crystal	space group	case	theory	result
IrTi$_3$Si$_4$	Pm, #6	+0.8% biaxial strain in the (001) plane	r²SCAN	maximum distance from Ir to its first-shell neighbors 2.672 Å; lattice strain Δd/d$_0$ of the (001) planes -0.927 %
IrSnO4	Cmmm	+3% biaxial strain in the (100) plane	PBE	maximum distance from Ir to its first-shell neighbors 2.068 Å; lattice strain Δd/d$_0$ of the (100) planes -1.005 %